Simulation summary

r2SCAN+U shifted to the HSE06 gap run on ZnFeO(AsO4) (P212121) finished: a-axis refractive index at 589 nm = 2.02, refractive index at 589 nm for light polarized along b = 1.90, index of refraction for c-polarized light (589 nm) = 1.95